transition-state theory on optB88-vdW//r2SCAN+rVV10 predicts that MoO2Cl2 adsorbed on a full inhibitor layer of butylsilane (bound by SiH3(nBu) + H* → SiC4H11* + H2; 2.7 per nm²) on OH-terminated amorphous Al$_{2}$O$_{3}$ (7.2 OH nm⁻²) (at a gas pressure of 10 Pa, in a 1.11 nm² simulation cell) (remark: not checked against measurements; one patch of a glass that a learned potential made; the slab has a lower form; with estimated vibrations) has a log10(θ) at adsorption-desorption equilibrium for the intact molecule, 400 °C, reactions ignored of -7.8.
transition-state theory on optB88-vdW//r2SCAN+rVV10 predicts that MoCl5 adsorbed on a full inhibitor layer of ethanol (bound by EtOH → C2H5O* + ½ H2; 5.4 per nm²) on bare Co(0001) (1.47 nm² cell, gas at 10 Pa) (remark: not checked against measurements; it binds more strongly between the inhibitors; the adsorbed precursor is ionized, so this holds only at about one per cell; with estimated vibrations) has a log10(θ) at adsorption-desorption equilibrium for the intact molecule, 400 °C, reactions ignored of -0.9.
transition-state theory on r2SCAN+rVV10 gives tricarbonyl(trimethylenemethane)ruthenium adsorbed on a full inhibitor layer of p-toluidine (bound by toluidine → C7H8N* + ½ H2; 5.6 per nm²), less one molecule per cell, on clean (100)-oriented TiN surface (at a gas pressure of 10 Pa, in a 1.78 nm² simulation cell) (remark: not checked against measurements; its electronic state is in doubt; with estimated vibrations) a log10(θ) at adsorption-desorption equilibrium for the intact molecule, 250 °C, reactions ignored of -9.7.
transition-state theory on rev-vdW-DF2//r2SCAN+rVV10 gives bis(cyclopentadienyl)cobalt adsorbed on a full inhibitor layer of acetylacetone (enol) (bound by Hacac → C5H7O2* + ½ H2; 2.5 per nm²), less one molecule per cell, on bare Ru(0001) (1.57 nm² cell, gas at 10 Pa) (remark: not checked against measurements; with estimated vibrations) a log10(θ) at adsorption-desorption equilibrium for the intact molecule, 250 °C, reactions ignored of -2.8.